Calculated properties

r²SCAN predicts that the (112) surface of Ca2PdPt3Ge4 [P-4m2] (ending in PtGe over Ca2PdPtGe2) has a surface energy γ of 0.91 J m-2. r2SCAN+rVV10 predicts that the (100) face of C₇H₅LaO₇S [P1̄, triclinic] (outermost layer H (out of 4 H), subsurface H, O, O, O, C, 3 H (out of 4 H) and LaO) has a surface energy γ of 0.46 J m-2. r²SCAN predicts that the (001) face of α-zinc pyrovanadate (outermost layer Zn, subsurface O) has a surface energy γ of 0.68 J m-2. r²SCAN gives the (001) face of Rb₂Pb₄O₇ [P1̄, triclinic] (outermost layer Pb, subsurface Pb and O) a surface energy γ of 0.54 J m-2. r2SCAN+rVV10 gives the (010) face of silver gallium diselenide (AgGaSe₂) [Pmn2₁, orthorhombic] (outermost layer Se, subsurface Ag) a surface energy γ of 0.37 J m-2. r²SCAN gives the (100) face of Sc₃Pt₂Au [P4/mmm, tetragonal] (outermost layer half a plane of Pt₂Au, subsurface 3 Sc) a surface energy γ of 1.56 J m-2. r²SCAN predicts that the (010) face of γ-tellurium dioxide [P2₁2₁2₁, orthorhombic] (outermost layer Te, subsurface O) has a surface energy γ of 0.39 J m-2. r2SCAN+rVV10 predicts that the (100) face of Ag₃SnSe₂S₂ [C2, monoclinic] (outermost layer half a plane of Ag, subsurface Se) has a surface energy γ of 0.43 J m-2. r²SCAN gives the (021) surface of Pd3Be [Cmcm] (ending in Pd over Be) a surface energy γ of 1.69 J m-2. r²SCAN predicts that the (100) face of ZrMnGe [Pnma, orthorhombic] (outermost layer Zr, subsurface Mn) has a surface energy γ of 2.21 J m-2. r²SCAN gives the (201̄) face of CaCrOTe₂ [C2/m, monoclinic] (outermost layer half a plane of Te, subsurface half a plane of Cr, half a plane of Te and Te) a surface energy γ of 0.47 J m-2. r²SCAN gives the (110) face of fcc cesium (outermost layer Cs, subsurface Cs) a surface energy γ of 0.08 J m-2. r²SCAN predicts that the (001) face of MgRuSn₄ [I4/mcm, tetragonal] (outermost layer half a plane of Mg, subsurface 2 Sn) has a surface energy γ of 0.76 J m-2. r²SCAN predicts that the (010) surface of Y4CrOS6 [Pmn21] (ending in 2 S over Y and YO) has a surface energy γ of 0.79 J m-2. r²SCAN gives the (100) face of Ir₄Si₅ [P2₁/m, monoclinic] (outermost layer Si, subsurface IrSi) a surface energy γ of 2.06 J m-2. r²SCAN gives the (001) surface of Sr(SCN)2 [C2/c] (ending in N over C) a surface energy γ of 0.22 J m-2. r²SCAN gives the (101̄0) face of AlB2-type molybdenum diboride (outermost layer half a plane of Mo, subsurface B) a surface energy γ of 1.89 J m-2. r2SCAN+U gives the (110) surface of Co2Mn3O8 [Pmn21] (ending in O over Mn (out of MnO), O (out of MnO2), MnO (out of MnO2), O (out of MnO), O and MnO) a surface energy γ of 1.65 J m-2. r2SCAN+rVV10 gives the (010) face of barium trisulfide (BaS₃) [P2₁2₁2, orthorhombic] (outermost layer half a plane of S, subsurface S) a surface energy γ of 0.46 J m-2. r²SCAN gives the (011) face of BaAg₂In₅ [Immm, orthorhombic] (outermost layer half a plane of Ba, subsurface In) a surface energy γ of 0.69 J m-2. r2SCAN+rVV10 predicts that the (100) surface of ZnInGaSe4 [I-4] (ending in 2 Se over ZnInGa) has a surface energy γ of 0.62 J m-2. r2SCAN+rVV10 gives the (101̄) face of cesium tetraiodomercurate(II) (Cs₂HgI₄) [P2₁/m, monoclinic] (outermost layer Cs, subsurface I) a surface energy γ of 0.14 J m-2. r²SCAN predicts that the (010) face of Y₃GaO [Cmcm, orthorhombic] (outermost layer half a plane of O, subsurface Y) has a surface energy γ of 1.04 J m-2. r²SCAN predicts that the (021) face of LuBiO₄ [C2/c, monoclinic] (outermost layer half a plane of O, subsurface half a plane of O and O) has a surface energy γ of 0.90 J m-2. r²SCAN gives the (101̄0) face of alpha-Na₂MgPb (outermost layer half a plane of Mg, subsurface Na₂Pb) a surface energy γ of 0.46 J m-2. r²SCAN predicts that the (010) surface of CaZnO2 [Pna21] (ending in O over CaZn, O, O and CaZnO) has a surface energy γ of 0.94 J m-2. r²SCAN gives the (110) surface of NiAsSe [P213] (ending in half a plane of Se over Ni2AsSe) a surface energy γ of 0.88 J m-2. r2SCAN+U gives the (110) surface of wolframite-type MnMoO4 [P2/c] (ending in 2 O over MnMo) a surface energy γ of 0.68 J m-2. r²SCAN predicts that the (011̄2) face of ordered Mg₀.₇₅Zn₀.₂₅O [R3̄m, rhombohedral] (outermost layer half a plane of O, subsurface half a plane of Mg, half a plane of O and MgZn) has a surface energy γ of 1.92 J m-2. r²SCAN predicts that the (101) surface of NaReO4 [I41/a] (ending in O over O, Re and O) has a surface energy γ of 0.31 J m-2. r²SCAN predicts that the (100) surface of Ba2Si5N8 [Pmn21] (ending in half a plane of Si2N4 over Ba2Si3N4) has a surface energy γ of 1.78 J m-2. r2SCAN+rVV10 predicts that the (401̄) face of Ta₂PdS₆ [C2/m, monoclinic] (outermost layer S, subsurface S, Ta, S and Pd) has a surface energy γ of 0.33 J m-2.